Calculated properties

RuCp2 adsorbed on bare zinc-blende ZnS(110), coverage 0.82 per nm², intact / HSE06-D3//r2SCAN+rVV10 (remark: the same calculation in r2SCAN+rVV10 missed its lab check) / adsorption energy (negative if bound) -0.81 eV
Si dangling bond with threefold C back-bonding near the nitrided SiO2/4H-SiC interfaces on the polar c-plane faces, 0.7 Å into the 4H-SiC from interface 1, the Si face, (0001), of 4H-SiC against nitrided SiO2, total charge 0, reaction: Si-H + HCl → Si-Cl + H2 / r2SCAN + transition-state theory with a kT/h prefactor (remark: one path at one site in one model; not checked against measurements) / log₁₀ of the forward reaction rate (s⁻¹) including zero-point energy at 125 °C 0.2 / log₁₀ of the forward reaction rate (s⁻¹) including zero-point energy at 400 °C 5.6
non-crystalline Ga-Zn oxide of metal composition Ga:Zn = 2:1, O atom (bonded to 3 Ga at 1.84 to 1.86 Å), defect-free, quenched sample 3 / r2SCAN meta-GGA (remark: such values missed their lab check; a learned potential made the glass) / ¹⁷O quadrupole coupling constant (C_Q) 5.63 MHz / asymmetry parameter of the nuclear quadrupole interaction 0.08
amorphous Ga-Zn oxide (Ga:Zn = 5:1), O atom (bonded to 3 Ga at 1.82 to 1.99 Å), defect-free, quenched sample 6 / HSE06 on r2SCAN geometries (remark: such values missed their lab check; a learned potential made the glass; the sign means little, as η is near 1) / ¹⁷O quadrupole coupling constant (C_Q) 4.39 MHz